Crystal  Case  Functional  Remark  EB(O 1s) (adsorbate-free surface E_vac = 0, calibrated to one experimental line) [eV]  EB(O 1s) − EB(substrate O 1s) [eV]
hydroxyl-covered monoclinic HfO2(-111) with OH densities of 2.3 nm⁻² (terminal) and 2.3 nm⁻² (bridging)  O atom (bonded to O and 2 Hf of the surface) of adsorbed atomic O, at a coverage of 0.76/nm²  HSE06 ΔSCF on r2SCAN+rVV10 geometries  its lab check passed, but had no case like this; less sure, as electrons probably drifted into a level that the hole pulls down  537.58  2.39
α-cristobalite SiO2(101) with 4.9 single silanols per nm²  surface O atom (bonded to Si, and to Ta of the adsorbate; 0.3 Å below the adsorbate-free surface's top heavy atom) beside the adsorbed product of the step O-TaCl4* + BEt3 → O-TaEtCl3* + BEt2Cl (earlier: TaCl5 binds at O-H and loses Cl as HCl), coverage 0.61 per nm²  PBEsol ΔSCF on r2SCAN+rVV10 geometries  its lab check passed, but had no case like this; the product may have lower forms  537.70  -0.24
OH-terminated amorphous Al2O3 (7.2 OH nm⁻²)  O atom (bonded to Mo) of intact adsorbed MoOCl4, at a coverage of 0.90/nm²  PBEsol ΔSCF on r2SCAN+rVV10 geometries  its lab check passed, but had no case like this; one small patch, and a learned potential made the glass; the surface is metastable, as it has a lower form; less sure, as electrons probably drifted into a level that the hole pulls down  536.91  0.87